First-principles data

| formula | space group | system | method | remark | result |
|---|---|---|---|---|---|
| Ta3V2Si | Cmmm | - | r2SCAN | - | density of states N(E) averaged over approximately EF ± 0.4 eV 0.909 states/eV per atom; E_mix (ref. V5Si and Ta5Si, both Cmmm) 19.41 meV atom⁻¹ |
| AgPd4Sn | R3 | - | r2SCAN | - | formation energy from the elements -0.28 eV/atom |
| Hf2IrPd | C2/m | (001) surface, 13.3 Å film | PBEsol | - | specific surface energy 2.12 J m-2 |
| Ti2RhPtGa2 | P-6m2 | - | PBEsol | - | density of states N(E) averaged over approximately EF ± 0.4 eV 0.605 states/eV per atom |
| chalcopyrite magnesium silicon arsenide | - | Hf dopant on a Mg site, 1 in 10 | PBEsol | - | total spin moment per cell 1.926 μ_B; highest spin magnetic moment among all atomic sites 0.564 μ_B |
| Zr3NiSi3 | C2/m | Ge dopant on a Si site (next to 1 Ni, 1 Si and 7 Zr), 16.7% Ge | r²SCAN+rVV10 | - | density of states N(E) averaged over approximately EF ± 0.4 eV 0.467 states/eV per atom |
| Pt2CuAl | P4/mmm | Co dopant on a Cu site, 1 in 8 | PBEsol+DMFT | - | maximum dynamically screened moment of a d shell in the paramagnetic state 1.503 μ_B; maximum equal-time d-shell moment 1.806 μ_B |
| Te | P3121 | Sn substituting for Te, 1 in 27 | OFR2 | doubtful: it includes the strain energy of another functional's geometry | energy of substitution -0.13 eV |
| Hf2Pt9Pd | P4/mmm | neutral Pd-on-Hf antisite, 24-atom cell | PBEsol | doubtful | density of states N(E) averaged over approximately EF ± 0.4 eV 1.004 states/eV per atom |
| ScRh2Si2 | I4/mmm | (100) surface, 3.9 Å film | HSE06 | doubtful: it includes the strain energy of another functional's geometry | specific surface energy 2.02 J m-2 |
| USbBi | P4/nmm | Ge dopant on a Sb site, 1 in 8 | LDA | - | density of states N(E) averaged over approximately EF ± 0.4 eV 2.292 states/eV per atom; spin polarization near EF 1.89 %; total spin moment per cell 0.496 μ_B; highest spin magnetic moment among all atomic sites 1.862 μ_B |
| MgZr2Al | I4/mmm | neutral vacancy on the Mg sublattice, 32-atom cell | r2SCAN | - | density of states N(E) averaged over approximately EF ± 0.4 eV 0.841 states/eV per atom |
| TiPt4Se5Te5 | P3m1 | S dopant on a Te site (site 2 of 5), 1 in 15 | MS0 | doubtful: it includes the strain energy of another functional's geometry | energy of substitution 0.12 eV |
| AgCuGeSe3 | Cc | (010) surface, 6.0 Å film | HSE06 | - | calculated Eg^dir 0.660 eV |
| Ba3SiS3O2 | Cmm2 | - | PBEsol+D4 | doubtful | hole effective mass (harmonic mean over directions) 0.623 m₀ |
| HfNb7C6Si2 | P3m1 | - | PBEsol | - | C33 366.7 GPa; C44 196.1 GPa; Poisson's ratio (Voigt–Reuss–Hill average) 0.254 |
| Mn2Ta2O7 | C2/m | (110) surface, 10.5 Å film | HSE12s | not the ground state | electron affinity χ 2.97 eV |
| Sc2Pd5Al | Pbam | - | HSE06 | - | density of states N(E) averaged over approximately EF ± 0.4 eV 0.420 states/eV per atom |
| Cd4AsSe2I | I-42m | (100) surface, 6.2 Å film | PBEsol | - | calculated Eg^dir 1.682 eV |
| BaMgZnGa2 | I-4m2 | (100) surface, 4.5 Å film | PBEsol | - | specific surface energy 0.78 J m-2 |
| Fr6H2BrF3 | Cm | - | PBEsol | doubtful | hole effective mass (harmonic mean over directions) 7.099 m₀ |
| Ti4ZnN3 | P63/mmc | - | r2SCAN | - | density of states N(E) averaged over approximately EF ± 0.4 eV 0.450 states/eV per atom |
| PdCrO4 | I41md | - | r2SCAN | - | density of states N(E) averaged over approximately EF ± 0.4 eV 0.262 states/eV per atom; spin polarization near EF 94.23 %; highest spin magnetic moment among all atomic sites 1.890 μ_B |
| orthorhombic bismuth orthovanadate | - | - | HSE06 | - | calculated bandgap energy 3.86 eV |
| CaSn2 | - | (10-10) surface slab, about 12 Å thick, with Pb for the outermost Sn | r2SCAN | doubtful | WF 4.20 eV |
| Ti3Rh2In3 | P-62m | Ta dopant on a Ti site, 1 in 9 | PBEsol | - | density of states N(E) averaged over approximately EF ± 0.4 eV 0.688 states/eV per atom |
| CaIr2In7 | I4/mmm | (100) surface, 4.6 Å film | HSE06 | doubtful: it includes the strain energy of another functional's geometry | specific surface energy 0.86 J m-2 |
| TiSiC2 | P-4m2 | P dopant on a C site, 3.12% P | r2SCAN | - | a-axis lattice constant 3.201 angstrom; c 4.657 angstrom; average distance from the dopant site to its 4 nearest neighbors 2.292 angstrom; volumetric strain based on volume per atom 1.641 % |
| Ti4Al | C2/c | Tl dopant on an Al site, 1 in 6 | r2SCAN | - | energy of substitution 1.03 eV |
| Al2O3 | P21/c | (010) surface, 18.0 Å film | HSE12s | - | ionization potential 8.71 eV |
| InGaAl2N4 | P-42c | - | r²SCAN+rVV10 | - | calculated largest gap near EF 2.550 eV; calculated occupied-unoccupied gap 2.550 eV |
| Ta7In | Cmmm | Hg dopant on an In site, 16.7% Hg | optPBE-vdW | - | density of states N(E) averaged over approximately EF ± 0.4 eV 0.858 states/eV per atom |